r2SCAN+U run on CoF6PdRb2 in No. 225 finished: magnetic moment = 0.10 μB per atom
BEEF-vdW run on L21 AlCrMn2 in No. 225 finished: mean atomic volume = 11.9 Å³/atom
PBE run on Al2CoNi in No. 225 finished: magnetic moment = 0.20 μB per atom
PBE run on RbCuF4 in P4/mbm finished: mean atomic volume = 15.6 Å³/atom